* NaAuO2 (C2/m): HSE06 hybrid DFT theoretical minimum direct band gap 3.332 eV
* TiTaAl2 (C2/m, No. 12), ε = +1.5% along [010], all other strain components zero: DFT (PBEsol) theoretical bandgap 0.00 eV
* magnesium germanium nitride (MgGeN2) (P3m1, No. 156): PET-MAD-S 1.6 (machine-learned potential) C44 66.21 GPa, ν (Hill average) 0.246, isotropic aggregate V_P 7.566 km/s, polycrystalline transverse sound velocity 4.393 km/s, elastic-constant Debye temperature T_D 634.6 K
* Mo2S3Se, 2D sheet, +0.5% in-plane biaxial strain: DFT (PBE) (remark: doubtful) EA 4.48 eV